* CdTe, In–H complex (In<sub>Cd</sub>–H<sub>i</sub>), charge 0, atom: Te with 1 In at 2.83 Å and 3 Cd at 2.86 to 2.87 Å, 2.8 Å from the defect: DFT-r2SCAN QTAIM atomic charge of Te in the ground state -0.60 e, Bader charge difference Δq of Te (defective minus pristine crystal) 0.00 e